We ran DFT-LDA on ordered Hf₀.₅Ti₀.₅SnS₄ (space group P3m1) and found that its reciprocal of the direction-averaged inverse hole effective mass is 1.146 m0.

We ran r²SCAN on Mg₃CdPbSeTe₄ (space group Cm) and found that its reciprocal of the direction-averaged inverse hole effective mass is 1.567 m0, its G_VRH is 4.34 GPa, its Young's modulus (Voigt–Reuss–Hill average) is 12.52 GPa, its Hill-averaged Poisson ratio is 0.443 and its longitudinal sound velocity vl (polycrystalline) is 3.008 km/s.

We ran BEEF-vdW on C10H16N2S2 (space group P-1) (at 1 GPa) and found that its reciprocal of the direction-averaged inverse hole effective mass is 1.420 m0.

We ran r2SCAN+rVV10 on MgZnPbMnO₆ (space group R3) (remark: doubtful) and found that its reciprocal of the direction-averaged inverse hole effective mass is 2.273 m0.

When YAlCO (space group R-3m) is calculated with MS0, the reciprocal of the direction-averaged inverse hole effective mass is 0.414 m0.

We ran HSE on NaCdCl₃ (space group R3̄) (on the lattice of NaCdBr3) (remark: doubtful) and found that its reciprocal of the direction-averaged inverse hole effective mass is 2.773 m0.

We ran r²SCAN on Mg3Be2Se4Te (space group R3m) and found that its reciprocal of the direction-averaged inverse hole effective mass is 0.487 m0.

We ran rev-vdW-DF2 on PbSrPBr (space group R3m) and found that its reciprocal of the direction-averaged inverse hole effective mass is 0.733 m0.